Simulation summary

Formula & Symmetry & Case & Functional & Remark & Defect formation enthalpy ΔHf [eV] \\
\hline
indium gallium aluminum phosphide (InGa2Al3P6) & #156 & neutral Ga monovacancy (V_Ga) (site 2 of 2), vs. pure elements, 48 atoms/cell & r2SCAN & - & 4.60 \\
Ag3Al4 intermetallic & #146 & neutral interstitial Al (Al_i), supercell size: 28 atoms, chemical potential limit: Al-rich & mBEEF & doubtful: it includes the strain energy of another functional's geometry & 1.86 \\
GaIn5As5Sb & #8 & neutral interstitial Li (Li_i), vs. pure elements, 36 atoms/cell & BEEF-vdW & doubtful: it includes the strain energy of another functional's geometry & -0.10 \\
ZrPtGa intermetallic & #194 & neutral Pt monovacancy (V_Pt), vs. pure elements, 36 atoms/cell & r2SCAN & - & 2.57 \\
NiCu4 intermetallic & #139 & neutral Cu monovacancy (V_Cu) (next to 8 Cu and 4 Ni), supercell size: 25 atoms, chemical potential limit: Ni-rich & LDA & doubtful: it includes the strain energy of another functional's geometry & 1.73 \\
Ti3GeO8 & #3 & neutral interstitial O (O_i), vs. pure elements, 24 atoms/cell & PBEsol & - & 2.01 \\
strontium platinum gold germanide (Sr2Pt3AuGe4) & #115 & neutral Pt monovacancy (V_Pt) (5-fold site), vs. pure elements, 30 atoms/cell & r2SCAN+SOC & doubtful: it includes the strain energy of another functional's geometry & 2.34 \\
Pd5AuAl6 intermetallic & #10 & neutral Al monovacancy (V_Al) (next to 6 Al, 2 Au and 6 Pd), vs. pure elements, 24 atoms/cell & PBEsol & - & 1.46 \\
Ca6ZnAl intermetallic & #12 & neutral Ca monovacancy (V_Ca) (13-fold site), vs. pure elements, 32 atoms/cell & r2SCAN & - & 1.87 \\
indium gallium aluminum arsenide (InGaAl4As6) & #156 & neutral As antisite on the In site (As_In), vs. pure elements, 48 atoms/cell & MACE-MPA-0 (machine-learned potential) & - & 1.07 \\
lithium osmium chloride (LiOsCl6) & #12 & neutral interstitial H (H_i), vs. pure elements, 32 atoms/cell & r2SCAN & doubtful: it includes the strain energy of another functional's geometry & -0.13 \\
Ge5Si4C & #44 & neutral Si monovacancy (V_Si) (site 2 of 4), vs. pure elements, 50 atoms/cell & r2SCAN & - & 2.73 \\